Simulation summary

r2SCAN gives a neutral Ag-on-Cr antisite in CrAg7 in Fm-3m (32-atom cell, Cr-rich) a formation energy of -0.82 eV.
PBEsol predicts that a neutral vacancy on the S sublattice (site 1 of 4) in Cd₃Hg₃S₄Se₂ in No. 156 (36-atom cell, from the pure elements) has a formation energy of 1.54 eV.
PET-OMat-S (machine-learned potential) gives a neutral vacancy on the Si sublattice (site 4 of 4) in Nb₄IrPd₃Si₄ in No. 6 (24-atom cell, from the pure elements) a formation energy of 3.12 eV.
r2SCAN predicts that a neutral Li vacancy in Li2InAlSe4 in I-42m (40-atom cell, from the pure elements) has a formation energy of 3.49 eV.
LDA gives a neutral vacancy on the La sublattice in MgLa₂Ni₄Sb₃ in No. 115 (30-atom cell, from the pure elements) (remark: doubtful: it includes the strain energy of another functional's geometry) a formation energy of 4.22 eV.
PET-OMAD-S (machine-learned potential) predicts that a neutral vacancy on the La sublattice in La₂ScPd₄Si₃ in No. 115 (30-atom cell, from the pure elements) has a formation energy of 3.63 eV.
PBEsol gives a neutral vacancy on the Sn sublattice in Ni₉Sn₂Sb in No. 139 (48-atom cell, from the pure elements) a formation energy of 3.11 eV.
r2SCAN predicts that a neutral vacancy on the Mo sublattice (site 1 of 2) in WMo₅Al₂ in No. 115 (32-atom cell, from the pure elements) has a formation energy of 3.63 eV.
vdW-DF2 predicts that neutral Se on the S site (site 3 of 3) in Pt₅S₃Se₆Te in No. 156 (45-atom cell, from the pure elements) (remark: doubtful: it includes the strain energy of another functional's geometry) has a formation energy of 0.35 eV.
r²SCAN+D3(BJ) gives a neutral vacancy on the Se sublattice (site 4 of 4) in In₅Ga₃Se₄S₄ in No. 1 (32-atom cell, from the pure elements) a formation energy of 2.31 eV.
SOGGA gives neutral Al on the Cu site (next to 4 Al and 8 Pt) in RuPt₄Cu₂Al in No. 123 (32-atom cell, from the pure elements) (remark: doubtful: it includes the strain energy of another functional's geometry) a formation energy of -1.64 eV.
HSE06 gives neutral Al on the Fe site (14-fold site) in Fe₆Al₂B in No. 189 (27-atom cell, from the pure elements) (remark: doubtful: it includes the strain energy of another functional's geometry) a formation energy of 0.73 eV.